{"compound": "intermetallic MnFeCo", "space_group": "P3m1, no. 156", "system": "uniaxial strain ∥ [11-20]: +2.4%", "method": "vdW-DF-cx", "remark": "doubtful", "magnetic moment [μB/atom]": 0.09}